{"compound": "Mg3HfNi4", "space_group": "P4/mmm", "method": "r²SCAN", "density of states N(E) averaged over approximately E_F ± 0.2 eV [states/eV per atom]": 0.650}
{"compound": "YSc₃Ni₄", "space_group": "R-3m", "system": "(10-10) surface, d_slab = 3.8 Å", "method": "GAM", "density of states N(E) averaged over approximately E_F ± 0.2 eV [states/eV per atom]": 0.832}
{"compound": "Lu₃Ru₂Ge₃", "space_group": "Cmcm", "system": "(010) surface, d_slab = 10.5 Å", "method": "HSE", "density of states N(E) averaged over approximately E_F ± 0.2 eV [states/eV per atom]": 0.345}
{"compound": "AuSnSb₂", "space_group": "Cmmm", "system": "(100) surface, d_slab = 5.9 Å", "method": "r²SCAN", "remark": "doubtful", "density of states N(E) averaged over approximately E_F ± 0.2 eV [states/eV per atom]": 0.458}
{"compound": "SrZn₂AlSi", "space_group": "I4mm", "method": "HSE", "density of states N(E) averaged over approximately E_F ± 0.2 eV [states/eV per atom]": 0.197}
{"compound": "Mg₃Sc₄Al", "space_group": "P4/mmm", "system": "(110) surface, d_slab = 7.4 Å", "method": "r²SCAN", "density of states N(E) averaged over approximately E_F ± 0.2 eV [states/eV per atom]": 1.205}
{"compound": "Ca3IrAl3Si2", "space_group": "P-62m", "system": "(10-10) surface, 5.9 Å film", "method": "r²SCAN", "density of states N(E) averaged over approximately E_F ± 0.2 eV [states/eV per atom]": 1.157}
{"compound": "MgAl₂B₆", "system": "(10-10) film, ~14 Å thick ({11-20} of the parent hexagonal lattice), outermost Al replaced by Sn", "method": "r²SCAN", "density of states N(E) averaged over approximately E_F ± 0.2 eV [states/eV per atom]": 0.158}
{"compound": "As₃Se₄", "space_group": "R-3m", "method": "rev-vdW-DF2", "density of states N(E) averaged over approximately E_F ± 0.2 eV [states/eV per atom]": 0.433}
{"compound": "AlBiS2", "space_group": "P2/c", "system": "(010) surface, 10.5 Å film", "method": "TASK", "density of states N(E) averaged over approximately E_F ± 0.2 eV [states/eV per atom]": 0.091}
{"compound": "Ba₂Ir₃O₈", "space_group": "C2/m", "system": "(110) surface, d_slab = 16.7 Å", "method": "r²SCAN", "density of states N(E) averaged over approximately E_F ± 0.2 eV [states/eV per atom]": 0.489}
{"compound": "Pd₅Au", "space_group": "C2/m", "system": "(100) surface, d_slab = 9.0 Å", "method": "HSE12", "density of states N(E) averaged over approximately E_F ± 0.2 eV [states/eV per atom]": 0.862}
{"compound": "YRh₃P", "space_group": "I4mm", "system": "(100) surface, d_slab = 3.9 Å", "method": "vdW-DF-C09", "density of states N(E) averaged over approximately E_F ± 0.2 eV [states/eV per atom]": 0.571}
{"compound": "ScZr2Au6", "space_group": "C2/m", "method": "HSE", "density of states N(E) averaged over approximately E_F ± 0.2 eV [states/eV per atom]": 0.297}
{"compound": "EuCd2Sb2", "space_group": "P-3m1", "system": "(0001) surface, 22.3 Å film", "method": "GGA-PBEsol", "remark": "doubtful", "density of states N(E) averaged over approximately E_F ± 0.2 eV [states/eV per atom]": 0.628}
{"compound": "Ta₅Mo₂", "space_group": "R-3m", "system": "(0001) surface, d_slab = 13.0 Å", "method": "r²SCAN+SOC", "density of states N(E) averaged over approximately E_F ± 0.2 eV [states/eV per atom]": 1.150}
{"compound": "BaCa", "space_group": "P4/nmm", "system": "(100) surface, d_slab = 11.7 Å", "method": "HSE", "density of states N(E) averaged over approximately E_F ± 0.2 eV [states/eV per atom]": 1.009}
{"compound": "LaRuIn", "space_group": "P-62m", "method": "GGA-PBEsol", "density of states N(E) averaged over approximately E_F ± 0.2 eV [states/eV per atom]": 0.711}
{"compound": "Ta4Ir", "space_group": "I4/m", "system": "(110) surface, 10.1 Å film", "method": "vdW-DF2", "density of states N(E) averaged over approximately E_F ± 0.2 eV [states/eV per atom]": 1.131}
{"compound": "Ca₄AuSnN₂", "space_group": "Amm2", "system": "(110) surface, d_slab = 4.3 Å", "method": "HSE", "density of states N(E) averaged over approximately E_F ± 0.2 eV [states/eV per atom]": 0.354}
{"compound": "YbMn₂Ge₂", "space_group": "I4/mmm", "system": "(100) surface, d_slab = 5.8 Å", "method": "r²SCAN", "remark": "4f moments left out", "density of states N(E) averaged over approximately E_F ± 0.2 eV [states/eV per atom]": 0.515, "spin polarization ratio near the Fermi energy [%]": -9.14, "largest local magnetic moment (spin contribution) [μB]": 3.464}
{"compound": "LaNi₂Ga", "space_group": "P6₃/mmc", "system": "(10-10) surface, d_slab = 10.8 Å", "method": "r²SCAN", "remark": "doubtful", "density of states N(E) averaged over approximately E_F ± 0.2 eV [states/eV per atom]": 0.699}
{"compound": "Ca₂AgIn", "space_group": "Pmma", "system": "(100) surface, d_slab = 10.5 Å", "method": "MS1", "remark": "doubtful", "density of states N(E) averaged over approximately E_F ± 0.2 eV [states/eV per atom]": 0.682}
{"compound": "La₂Sb", "space_group": "Pnma", "system": "(001) surface, d_slab = 5.2 Å", "method": "r²SCAN", "density of states N(E) averaged over approximately E_F ± 0.2 eV [states/eV per atom]": 1.623}